Simulation summary

We ran HSE06 on r²SCAN+rVV10 geometries on a free-standing wurtzite (P6_3mc) ZnO(0001) slab with 2 cation layers (bare, faces named by its polarization as cut) (remark: not checked against measurements; the film left that phase as it relaxed, and what it became depends on the search; the k-mesh can miss a band edge) and found that its ionisation potential at the positive polar surface is 6.09 eV, its ionisation energy at the polarisation's negative face is 6.11 eV, its electron affinity of the positive polar surface is 2.91 eV, its electron affinity of the negative polar surface is 2.93 eV and its computed band gap (counting any surface states) is 3.18 eV.

We ran optB88-vdW//rev-vdW-DF2 on the reaction AlH2(N(CH3)2)* → AlH(N(CH3)2)* + H* on W(110) (remark: this method puts whole depositions too far uphill) and found that its energy change of the surface reaction, each species adsorbed on its own is -0.18 eV.

We ran scalar-relativistic r²SCAN on a neutral Mg atom interacting with a neutral In atom in vacuum (lowest state found, impact parameter b = 0, vs. Ecm) (remark: not checked against measurements) and found that its turning-point distance for a collision energy of 1000 eV is 0.520 Å and its turning-point distance for a collision energy of 3000 eV is 0.3497 Å.

We ran transition-state theory on r²SCAN+rVV10 on HfCl4 adsorbed on Ru(10-10) (clean surface) (0.92 nm² periodic slab model) (remark: r2SCAN+rVV10's magnetism here may be an artefact) and found that its Arrhenius parameter Ea of molecular desorption at 250 °C is 4.24 eV, its log10 of the prefactor of molecular desorption in s⁻¹ at 250 °C is 17.6, its 150 °C rate constant for desorption as the intact molecule, as log10(k/s⁻¹) is -33.0, its 250 °C rate constant for desorption as the intact molecule, as log10(k/s⁻¹) is -23.3, its 350 °C rate constant for desorption as the intact molecule, as log10(k/s⁻¹) is -16.8 and its 450 °C rate constant for desorption as the intact molecule, as log10(k/s⁻¹) is -12.1.

When Si3N4 (P63/m) (β-Si3N4-type structure, in compression along [2-1-10], other stresses relaxed) is calculated with r²SCAN (remark: the structure may change to another form before the highest stress), the compressive true stress σ_true at 16% compressive strain is 40.1 GPa, the compressive true stress σ_true at 16.2% compressive strain is 41.4 GPa, the compressive true stress σ_true at 16.5% compressive strain is 42.0 GPa, the compressive true stress σ_true at 17% compressive strain is 42.7 GPa, the compressive true stress σ_true at 17.5% compressive strain is 43.7 GPa and the compressive true stress σ_true at 18% compressive strain is 43.9 GPa.

When CO2 adsorbed on hydroxylated monoclinic HfO2(-111), with 2.3 terminal OH, 2.3 bridging OH and 2.3 H2O per nm² (intact molecule, surface coverage 0.76 nm^-2) is calculated with r²SCAN+rVV10, the deformation energy of the substrate is 1.66 eV, the ΔE_def of the adsorbate is 2.66 eV, the interaction energy of the strained adsorbate and surface in the distortion/interaction analysis is -5.19 eV, the Ec^nl contribution to E_ads is -0.24 eV, the ΔZPVE upon adsorption is 0.07 eV and the maximum harmonic frequency of the adsorbate is 1714 1/cm.

We ran r²SCAN+rVV10 on the reaction N-H* + Sn(NMe2)4 → N-Sn(NMe2)3* + HNMe2 (first ligand exchange) on NH2-terminated α-cristobalite SiO2(101) surface (4.9 groups per nm²) (1.63 nm² simulation cell) (remark: the surface is metastable, as it has a lower form) and found that its ΔZPE‡ (transition state minus adsorbed state) is -0.10 eV, its zero-point energy correction to the transition-state energy relative to the separated reactants is -0.07 eV, its ZPE correction to the adsorption energy of the unreacted adsorbed state is 0.03 eV and its change in the reaction energy on including ZPE, for separated reactants going to separated products is 0.00 eV.

We ran HSE on Cr on Hf's site in HfZrO4 (Pc) (an ordered alloy, in its lowest form at each charge) (remark: not checked against measurements) and found that its charge-state transition level (-1/-2) referenced to the VBM is 4.22 eV, its dε(-1/-2)/dP, referenced to the VBM is 25 meV/GPa and its linear pressure coefficient of E_CBM − ε(-1/-2) is -15 meV/GPa.

We ran r²SCAN-D4//ωB97X-D3(BJ) on the gas-phase EI fragmentation pathway AlHFCl + e⁻ → AlFCl + H⁺ + 2e⁻ (remark: not checked against measurements) and found that its thermochemical threshold at 0 K is 17.03 eV.

We ran RPBE+D4 on interstitial H at the coincidence interface of C54 TiSi2(001) with two sheets of graphene (one solute atom per 0.59 nm², matched at 1:4 surface cells, rotated by 0.1°, graphene strained by -2.8% and -3.4%, with a the shortest axis and c the longest) (remark: the same calculation in r2SCAN missed its lab check; an idealized interface, with no sites tried inside the graphene) and found that its Rice–Wang ΔW_sep per solute atom (solute on the graphene fracture surface, < 0 if embrittling) is 1.51 eV.

When an O atom (bonded to 2 Ga and 1 Zn; 3.72 Å from the defect) at interstitial H (charge -1; as a hydroxyl; nearest metals Ga at 2.5 Å, In at 2.6 Å, Zn at 2.8 Å, Zn at 2.9 Å and In at 3.1 Å) in InGaZnO4 (amorphous) is calculated with HSE06 on r²SCAN geometries (remark: such values missed their lab check; a learned potential made the glass; it may ionize in a larger cell; metals trap two of the electrons, and in HSE06 such forms are almost never as stable as charge +1), the C_Q(¹⁷O) is 4.85 MHz.

When the gas-phase reaction [GaMe]2 → 2 GaMe is calculated with a collision-limit estimate on CCSD(T)//PBE0-D3(BJ) (remark: not checked against measurements; at the collision or kT/h limit), the upper-limit estimate of log10(k∞ / s⁻¹) at T = 200 °C is 13.0, the upper-limit estimate of log10(k∞ / s⁻¹) at T = 300 °C is 13.1 and the upper-limit estimate of log10(k∞ / s⁻¹) at T = 400 °C is 13.1.

When gaseous Cu(NMe2)⁺ (doublet, cation of: (dimethylamido)copper) is calculated with ωB97X-D3(BJ) (remark: a structure keeps a stray imaginary mode), the Hirshfeld charge on Cu is 0.68 e, the Hirshfeld group charge q(NMe₂) is 0.32 e, the Hirshfeld spin population ρ_spin(Cu) is 0.06 and the Hirshfeld ρ_spin(NMe₂) is 0.93.

When the reaction AlBrCl2* → AlBrCl* + Cl* on Al-terminated γ-TiAl(110) is calculated with rev-vdW-DF2 (remark: this method puts whole depositions too far uphill), the energy change of the surface reaction, each species adsorbed on its own is 0.13 eV.

We ran r²SCAN on substitutional V on the Si sublattice at an anti-phase boundary on (110) in cubic SiC (F-43m) (with an in-plane translation away from the ideal structure, q = +1) and found that its d_min(V–X) at the site nearest the fault plane, X = any neighboring atom is 1.901 Å and its nearest-neighbor distance of V far from the fault is 1.921 Å.

When the reaction of adsorbed WF2 with adsorbed H to form adsorbed WF and adsorbed HF on the Si-terminated (112) surface of WSi2 in the tetragonal structure is calculated with RPBE//rev-vdW-DF2 (remark: this method puts whole depositions too far uphill), the energy change of the surface reaction, each species adsorbed on its own is 0.64 eV.

We ran r²SCAN on the 11 O atoms (those within 4 Å of the defect) at an O vacancy (charge +2; the missing O was bonded to 1 In and 3 Zn; nearest metals Zn at 2.0 Å, Zn at 2.2 Å, In at 2.4 Å, Zn at 2.7 Å and Zn at 3.3 Å) in amorphous indium-zinc oxide (1:2 In:Zn) (remark: not checked against measurements; a learned potential made the glass; includes a lasting rearrangement of the glass; without the cell's charged background, about 0.2 eV higher per unit of positive charge) and found that its mean initial-state O 1s core-level shift (CLS) in binding energy vs. the same atoms without the defect is 0.12 eV.

We ran RPBE on 4-atom Pt nucleus on a Co(0001) substrate (unreacted with the surface) (remark: the same calculation in r2SCAN+rVV10 missed its lab check; a larger cell may hold a lower, longer shape) and found that its energy of the heaped or upright form less the flat-lying form is 1.05 eV.

When the gas-phase dissociation SiF2(OiPr)⁻ → SiF(OiPr)⁻ + F is calculated with ωB97M-V//ωB97X-D3(BJ) (remark: not checked against measurements), the fragmentation energy at 0 K is 6.59 eV.

When an In atom (bonded to 5 O; 3.59 Å from the defect) at an O vacancy holding two H (charge +2; as one H on metal and a hydroxyl; the missing O was bonded to 3 In and 1 Zn; nearest metals In at 2.0 Å, In at 2.5 Å, In at 2.6 Å, Zn at 2.6 Å and In at 3.6 Å) in a-InGaZnO (In:Ga:Zn = 5:1:3) is calculated with r²SCAN (remark: such values missed their lab check, which had only other elements; a learned potential made the glass; the sign means little, as η is near 1), the ¹¹⁵In NMR quadrupolar coupling parameter C_Q is 187 MHz and the electric-field-gradient (EFG) asymmetry η is 0.90.

When substitutional rhenium in Si (μ_tot(q = 0) = 1 μB, μ_tot(q = -1) = 0 μB) is calculated with HISS (remark: such values missed their lab check), the photon energy of vertical emission on electron capture at charge 0, if radiative is 0.60 eV, the optical ionization energy (vertical) for electron detrapping from charge -1 is 0.72 eV, the classical (Franck-Condon) emission energy for radiative hole capture at charge -1 is 0.70 eV and the vertical valence-band-to-defect transition energy, initial charge 0 is 0.82 eV.

When the H-transfer step from adsorbed CH3CHOH to the Ir(111) surface, CH3CHOH* → CH2CHOH* + H* is calculated with optB88-vdW//rev-vdW-DF2 (remark: not checked against measurements), the energy change of the surface reaction, each species adsorbed on its own is -0.14 eV.

We ran HSE06 on r²SCAN geometries on an O atom (bonded to 1 In and 2 Ga; 3.40 Å from the defect) at an O vacancy holding two H (charge 0; as two H on metals; the missing O was bonded to 2 In and 1 Ga; nearest metals Ga at 1.9 Å, In at 2.1 Å, In at 2.2 Å, Ga at 3.6 Å and In at 3.7 Å) in amorphous indium-gallium oxide (1:1 In:Ga) (remark: such values missed their lab check; a learned potential made the glass) and found that its C_Q(¹⁷O) is 5.70 MHz.

We ran B2GP-PLYP-D3(BJ)//ωB97X-D3(BJ) on the gas-phase dissociative ionization e⁻ + SiMe3(NEtMe) → SiMe2(NEtMe) + CH3⁺ + 2 e⁻ (remark: not checked against measurements) and found that its thermochemical threshold at 0 K is 13.54 eV.